* orthorhombic CuAgC<sub>4</sub>N<sub>6</sub> (Amm2, orthorhombic), +1% (001) biaxial strain: HSE06 calculated smallest direct gap 3.837 eV
* monoclinic K<sub>2</sub>BaPb<sub>2</sub>Te<sub>4</sub> (C2/m, monoclinic): HSE06 calculated smallest direct gap 1.165 eV
* orthorhombic BaGa<sub>2</sub>Te<sub>4</sub> (Cccm, orthorhombic), at the lattice parameters of SrGa<sub>2</sub>Te<sub>4</sub>: HSE06@PBE calculated smallest direct gap 1.223 eV
* PbSnMgSe3 (Imm2): GW (G0W0 from r2SCAN) calculated smallest direct gap 1.294 eV
* Ag2AlGaO4 (R-3m): HSE06 calculated smallest direct gap 3.860 eV, shear modulus (Hill average) 55.08 GPa, Young's modulus (Hill average) 148.5 GPa, elastic constant C11 277.4 GPa, elastic constant C12 90.75 GPa, elastic constant C13 71.66 GPa
* Mg3Hg2Se5 (I-4m2): HSE06 calculated smallest direct gap 1.438 eV
* monoclinic GaAl<sub>4</sub>BP<sub>6</sub> (Cm, monoclinic): GW (G0W0 from PBEsol) calculated smallest direct gap 1.849 eV
* monoclinic BaSrNb<sub>4</sub>O<sub>12</sub> (P2/m, monoclinic), +1.2% (100) biaxial strain: DSH calculated smallest direct gap 5.401 eV; vs observed: unstrained Ba0.5Sr0.5Nb2O6 (alloy, P4bm): smallest direct gap = 4.4 eV (photoelectrolysis quantum efficiency)
* hexagonal TlYbS<sub>2</sub> (P6<sub>3</sub>/mmc, hexagonal): PBEsol (remark: 4f levels left out) calculated smallest direct gap 2.325 eV
* tetragonal BaCu<sub>2</sub>S<sub>2</sub> (I4/mmm, tetragonal), under uniaxial strain of -0.75% in the [110] direction: AM05 calculated smallest direct gap 0.419 eV; vs observed: unstrained BaCu2S2 (α, Pnma): band gap = 2.3 eV
* monoclinic TlHCl<sub>2</sub> (P2<sub>1</sub>/m, monoclinic): DD-RSH-CAM calculated smallest direct gap 5.477 eV
* monoclinic Cu<sub>2</sub>SiSe<sub>3</sub> (P2<sub>1</sub>/c, monoclinic), -1.5% (001) biaxial strain: M11 calculated smallest direct gap 6.683 eV